We ran DFT (r2SCAN) on a Ti$_3$VC$_2$N$_2$(010) slab [No. 12] (t$_{film}$ = 4.5 Å) (remark: doubtful: the average over energy may be far from the value at the Fermi level itself, and can even change the other way) and found that its density of states within about 0.2 eV of the Fermi level is 0.410 states/eV per atom.

We ran r2SCAN+D3(BJ) on CaCuZnAl [No. 160] and found that its density of states within about 0.2 eV of the Fermi level is 0.387 states/eV per atom and its mean Fermi velocity is 7.124 10⁵ m/s.

We ran r2SCAN+rVV10 on the (010) surface of InGa2N2As [Imm2] (7.3 Å film) and found that its density of states within about 0.2 eV of the Fermi level is 0.136 states/eV per atom.

When a Pt$_7$Ag$_5$(001) slab [No. 12] (t$_{film}$ = 20.6 Å) is calculated with DFT (LDA), the density of states within about 0.2 eV of the Fermi level is 0.670 states/eV per atom.

We ran DFT (r2SCAN) on the (110) surface of MgAgSn [F-43m] (9.1 Å film) and found that its density of states within about 0.2 eV of the Fermi level is 0.559 states/eV per atom.

We ran hybrid DFT (HSE06) on the (001) surface of Ca2RuSi2 [C2/m] (8.8 Å film) and found that its density of states within about 0.2 eV of the Fermi level is 0.593 states/eV per atom.

We ran DFT (r2SCAN) on the (11-20) surface of IrCo2Ni [P-6m2] (5.2 Å film) and found that its density of states within about 0.2 eV of the Fermi level is 0.921 states/eV per atom, its spin polarisation near the Fermi level is -67.84 % and its largest spin moment on one atom is 2.168 μB.

When a NpPt(010) slab [No. 63] (t$_{film}$ = 20.6 Å) is calculated with rMS-RPBEl, the density of states within about 0.2 eV of the Fermi level is 3.516 states/eV per atom, the spin polarisation near the Fermi level is 83.54 % and the largest spin moment on one atom is 3.820 μB.

When WSi2C3 [Imm2] is calculated with hybrid DFT (HSE06), the density of states within about 0.2 eV of the Fermi level is 0.237 states/eV per atom.

We ran DFT (PBEsol) on InB2P2As [P3m1] and found that its density of states within about 0.2 eV of the Fermi level is 0.221 states/eV per atom, its shear modulus (Hill average) is 42.12 GPa, its Young's modulus (Hill average) is 109.9 GPa, its elastic constant C11 is 144.3 GPa, its elastic constant C12 is 25.54 GPa and its elastic constant C13 is 86.71 GPa.

When a SrCa$_2$MgAu$_4$(10$\bar{1}$0) slab [No. 166] (t$_{film}$ = 5.7 Å) is calculated with r2SCAN+D3(BJ)-ATM (remark: doubtful), the density of states within about 0.2 eV of the Fermi level is 0.599 states/eV per atom.

We ran DFT (PBEsol) on a HfV$_2$WN$_2$(110) slab [No. 99] (t$_{film}$ = 6.5 Å) and found that its density of states within about 0.2 eV of the Fermi level is 0.710 states/eV per atom.

When a (100) film of BaPt2Zn4 (about 8 Å thick (on the ordered crystal's own axes), with Cd for the outermost Zn) is calculated with DFT (r2SCAN), the density of states within about 0.2 eV of the Fermi level is 0.330 states/eV per atom.

When the (100) surface of BaMn2PAs [I4mm] (7.6 Å film) is calculated with DFT (PBEsol), the density of states within about 0.2 eV of the Fermi level is 0.777 states/eV per atom, the spin polarisation near the Fermi level is -40.98 % and the largest spin moment on one atom is 2.660 μB.

When a TbNiSb$_2$(100) slab [No. 129] (t$_{film}$ = 8.6 Å) is calculated with hybrid DFT (HSE06), the density of states within about 0.2 eV of the Fermi level is 0.346 states/eV per atom, the spin polarisation near the Fermi level is 27.55 % and the largest spin moment on one atom is 6.056 μB.

We ran SOGGA on a TiNbVIr(110) slab [No. 216] (t$_{film}$ = 10.9 Å) and found that its density of states within about 0.2 eV of the Fermi level is 0.955 states/eV per atom.

When MgLa3Pt2AuIn2 [Amm2] is calculated with DFT (r2SCAN), the density of states within about 0.2 eV of the Fermi level is 0.669 states/eV per atom.

When Zr$_3$TiRh$_4$ [No. 123] is calculated with DFT (PBEsol), the density of states within about 0.2 eV of the Fermi level is 1.088 states/eV per atom, the shear modulus (Hill average) is 26.21 GPa, the Young's modulus (Hill average) is 75.05 GPa, the elastic constant C11 is 195.7 GPa, the elastic constant C12 is 166.2 GPa and the elastic constant C13 is 183.3 GPa.

When a TaCrGaC(11$\bar{2}$0) slab [No. 164] (t$_{film}$ = 6.0 Å) is calculated with DFT (r2SCAN), the density of states within about 0.2 eV of the Fermi level is 0.433 states/eV per atom, the spin polarisation near the Fermi level is 37.32 % and the largest spin moment on one atom is 2.567 μB.

We ran HISS on a (111) thin film of Ir$_3$Rh (~9 Å thick, outermost Rh replaced by Zr) (remark: doubtful) and found that its density of states within about 0.2 eV of the Fermi level is 0.603 states/eV per atom.

We ran DFT (PBEsol) on a (001) thin film of ZrMnGe (around 14 Å in thickness, indices relative to the ordered structure's axes, outermost Zr exchanged for Ta) and found that its density of states within about 0.2 eV of the Fermi level is 0.675 states/eV per atom, its spin polarisation near the Fermi level is 27.19 % and its largest spin moment on one atom is 0.268 μB.

When a Pt$_5$Cu$_4$(100) slab [No. 139] (t$_{film}$ = 8.1 Å) is calculated with r2SCAN+SOC, the density of states within about 0.2 eV of the Fermi level is 0.982 states/eV per atom.

When an Au$_5$Ag$_2$(100) slab [No. 15] (t$_{film}$ = 12.8 Å) is calculated with HISS, the density of states within about 0.2 eV of the Fermi level is 0.210 states/eV per atom.

When Ti$_2$Co$_2$NiSi$_4$ [No. 164] is calculated with HISS, the density of states within about 0.2 eV of the Fermi level is 0.316 states/eV per atom.

When a 2D sheet of Ge$_2$SbSe$_3$ [No. 11] (2 monolayers) is calculated with DFT (LDA), the density of states within about 0.2 eV of the Fermi level is 0.214 states/eV per atom.

We ran DFT (PBEsol) on a ZrPd$_2$Au(100) slab [No. 139] (t$_{film}$ = 8.1 Å) and found that its density of states within about 0.2 eV of the Fermi level is 0.816 states/eV per atom.

When the (010) surface of SrPt2SnAs [P21/m] (4.5 Å film) is calculated with rMS-RPBEl, the density of states within about 0.2 eV of the Fermi level is 0.428 states/eV per atom.

When a CaGa$_2$Al(001) slab [No. 62] (t$_{film}$ = 5.6 Å) is calculated with BEEF-vdW, the density of states within about 0.2 eV of the Fermi level is 0.384 states/eV per atom.

When a Hf$_{10}$Ga$_6$N(11$\bar{2}$0) slab [No. 162] (t$_{film}$ = 7.9 Å) is calculated with DFT (PBEsol), the density of states within about 0.2 eV of the Fermi level is 0.886 states/eV per atom.

We ran vdW-DF-C09 on a HfTi$_3$C$_2$N$_2$(110) slab [No. 99] (t$_{film}$ = 6.5 Å) and found that its density of states within about 0.2 eV of the Fermi level is 0.297 states/eV per atom.

When a Pt$_8$PdCu$_2$(100) slab [No. 12] (t$_{film}$ = 13.4 Å) is calculated with hybrid DFT (HSE06), the density of states within about 0.2 eV of the Fermi level is 0.806 states/eV per atom.

When Ru$_6$Pt [No. 166] is calculated with r2SCAN-L, the density of states within about 0.2 eV of the Fermi level is 1.144 states/eV per atom.